According to r2SCAN meta-GGA, cubic SrB$_{6}$ (Pm$\bar{3}$m, #221) has an incompressibility of 153 GPa.

According to r2SCAN meta-GGA, orthorhombic Ba$_{4}$GaTaO$_{8}$ (Cmmm, #65) has a V/N of 15.7 Å^3/atom.

At the G0W0@r2SCAN level, rhombohedral CaSnF$_{6}$ (R$\bar{3}$, #148) shows a calculated E$_{g}$ (G0W0) of 10.66 eV.

At the r2SCAN meta-GGA level, rhombohedral Nb$_{2}$Zn$_{17}$ (R$\bar{3}$m, #166) shows a max. atomic moment of 0.56 Bohr magnetons, a spontaneous magnetization of 0.00 T, an unsigned degree of spin polarisation at E$_{F}$ of 0.00 % and a magnetic energy difference ΔE = E$_{other}$ − E$_{FM}$ (lowest-energy other order) of -5.6 meV per magnetic atom.